- RhPb intermetallic in P6/mmm, No. 191, (10-10) surface, RhPb-terminated, with Pb beneath and, on the other side, Pb-terminated, with 2 Rh beneath: r²SCAN averaged surface energy E_surf 1.07 J m⁻², average of the principal surface stresses (mean of both faces, tension positive) 0.6 N/m
- CsBiF6 in R-3, F vacancy, in the growth that favours it most: r²SCAN with HSE06 band edges formation energy with the Fermi level at midgap 0.99 eV